orthorhombic MgIrSb (Pnma, #62)
functional: r²SCAN
Sb quadrupolar coupling constant C_Q (absolute value): 169 MHz
highest nuclear quadrupole resonance frequency of antimony: 47.7 MHz

triclinic C3H11ClNOP (P-1, #2)
functional: r²SCAN+rVV10
effective mass of electrons: 0.69 m₀

tetragonal YZr2N3 (I4/mmm, #139)
functional: r²SCAN
remark: metallic, and in good metals electrons carry most of the heat
electronic contribution to the thermal conductivity at 300 K (Wiedemann–Franz law): 32 W/(m K)
Pugh ratio (K/G): 1.42
longitudinal sound velocity v_L: 8.04 km/s
v_t: 4.84 km/s
average speed of sound: 5.36 km/s
characteristic Debye temperature Θ: 682 K
minimum lattice contribution to the thermal conductivity: 1.8 W/(m K)

orthorhombic NaInP2S6 (Fdd2, #43)
functional: r²SCAN+rVV10 shifted to the HSE06 gap
refractive index n (λ → ∞): 2.19
high-frequency dielectric constant: 4.78
refractive index at a wavelength of 589 nm: 2.28
static electronic birefringence: 0.156
refractive-index anisotropy at 589 nm: 0.183
Abbe number: 18

tetragonal Ni7GaSb2As2 (I4/mmm, #139)
functional: r²SCAN
orbital-resolved DOS at E_F for As 4p (eV⁻¹ per As atom): 0.29

monoclinic Y2RhZn3 (Cm, #8)
functional: r²SCAN
remark: metallic, and in good metals electrons carry most of the heat
Pugh ratio (K/G): 3.44
longitudinal sound velocity v_L: 4.21 km/s
v_t: 1.93 km/s
average speed of sound: 2.17 km/s
characteristic Debye temperature Θ: 242 K
minimum lattice contribution to the thermal conductivity: 0.63 W/(m K)

TbCuIn (P-62m)
functional: r²SCAN
400–700 nm absorption cross section per volume of a sphere in water in the small-particle limit: 16 μm²/μm³
700–1350 nm absorption cross section per volume of a sphere in water in the small-particle limit: 5.0 μm²/μm³

Th7Ru3 (P63mc)
functional: r²SCAN
DOS at the Fermi level (SOC included): 0.88 per eV per atom

monoclinic Sc6ZnGa3 (P21/m, #11)
functional: r²SCAN
average Bader charge of Sc: 1.27 e
average Bader charge of Zn: -2.00 e
average Bader charge of Ga: -1.86 e

rhombohedral KFe3(SeO4)2(OH)6 (R-3m, #166)
functional: r²SCAN+U
ΔH_f: -1.30 eV per atom

orthorhombic Y4Ir3Ga (Pmm2, #25), 193Ir Mössbauer spectrum
functional: r²SCAN
site-averaged isomer shift δ_IS (rel. to Ir metal): 1.88 mm/s

hexagonal Ti3Ni2In3 (P-62m, #189)
functional: r²SCAN
Im ε_inter at ħω = 0.5 eV: 36
Im ε_inter at ħω = 0.75 eV: 37
Im ε_inter at ħω = 1 eV: 41
Im ε_inter at ħω = 1.25 eV: 41
Im ε_inter at ħω = 1.5 eV: 33
Im ε_inter at ħω = 2 eV: 20